FeLiGeO4 (R3) was studied in r2SCAN+U, where its enthalpy of formation equals -1.94 eV atom⁻¹. Ga16Rh7Zr6 (Fm-3m) was studied in r²SCAN, where its enthalpy of formation equals -0.71 eV atom⁻¹. Within r²SCAN, Li2Fe12P7 (P-6) is found to have an enthalpy of formation of -0.39 eV atom⁻¹. Nb2BS MAX phase was studied in r²SCAN, where its enthalpy of formation equals -1.02 eV atom⁻¹. TiHfC2 (R-3m) was studied in r²SCAN, where its enthalpy of formation equals -0.99 eV atom⁻¹. La3SiO2N3 (Fmm2) was studied in HSE, where its enthalpy of formation equals -2.18 eV atom⁻¹. SrRbI3 (Cmcm) was studied in r2SCAN+rVV10, where its enthalpy of formation equals -1.87 eV atom⁻¹. Within r²SCAN, TlLa3 (Pm-3m) is found to have an enthalpy of formation of -0.32 eV atom⁻¹. Within r²SCAN, AlAu (Pnma) is found to have an enthalpy of formation of -0.40 eV atom⁻¹. As measured, AlAu (phase not stated) has a formation enthalpy of -18.5 kcal/mol (298 K). AuCuF5 (P-1) was studied in r2SCAN+U, where its enthalpy of formation equals -1.49 eV atom⁻¹. GaAuO2 (R-3m) was studied in r²SCAN, where its enthalpy of formation equals -1.33 eV atom⁻¹. Within r2SCAN+rVV10, chalcopyrite MgSiP2 (I-42d) is found to have an enthalpy of formation of -0.52 eV atom⁻¹. Within r²SCAN, SnAlAgTe4 (I-4) is found to have an enthalpy of formation of -0.33 eV atom⁻¹. CHCl3 (Pnma) was studied in r2SCAN+rVV10, where its enthalpy of formation equals -0.35 eV atom⁻¹. Al5NbTi2 (P4/mbm) was studied in r²SCAN, where its enthalpy of formation equals -0.45 eV atom⁻¹. Ag3F8 (P21/c) was studied in r²SCAN, where its enthalpy of formation equals -1.24 eV atom⁻¹. AlMg3 (P63/mmc) was studied in r²SCAN, where its enthalpy of formation equals 0.01 eV atom⁻¹. Within r²SCAN, Rh2NiO4 (I41/amd) is found to have an enthalpy of formation of -0.93 eV atom⁻¹. Sc5SbSe4 (R-3m) was studied in r2SCAN+rVV10, where its enthalpy of formation equals -1.68 eV atom⁻¹. Within r²SCAN, MoP4 (C2/c) is found to have an enthalpy of formation of -0.40 eV atom⁻¹. Ca4Ni2RhC5 (C2/m) was studied in r²SCAN, where its enthalpy of formation equals -0.28 eV atom⁻¹. CrV5 (P-3m1) was studied in r²SCAN, where its enthalpy of formation equals 0.01 eV atom⁻¹. CuNiSr2 (P63/mmc) was studied in r2SCAN+rVV10, where its enthalpy of formation equals -0.01 eV atom⁻¹. Within r2SCAN+U, Cu5Bi2B4O14 (P-1) is found to have an enthalpy of formation of -1.69 eV atom⁻¹. Within r²SCAN, BeGeAsP (Cc) is found to have an enthalpy of formation of -0.29 eV atom⁻¹. Within r²SCAN, Sn2SrBa3O6 (P-3m1) is found to have an enthalpy of formation of -2.47 eV atom⁻¹. Within HSE, Mn3Cu2O8 (C2/m) is found to have an enthalpy of formation of -1.35 eV atom⁻¹. Within r²SCAN, InCu3 (P63/mmc) is found to have an enthalpy of formation of -0.01 eV atom⁻¹. Within r²SCAN, Ti4TaB6 (Cmmm) is found to have an enthalpy of formation of -0.92 eV atom⁻¹. Ti6ON5 (C2/m) was studied in r²SCAN, where its enthalpy of formation equals -2.08 eV atom⁻¹. BiRh3Mg2 (P-3m1) was studied in r²SCAN, where its enthalpy of formation equals -0.43 eV atom⁻¹. FeLi3Si2O7 (P63) was studied in r²SCAN, where its enthalpy of formation equals -2.52 eV atom⁻¹.